{"formula": "Zr4Pt4SnGeSi2", "sg": "Pm", "xc": "HSE06", "bulk modulus [GPa]": 162}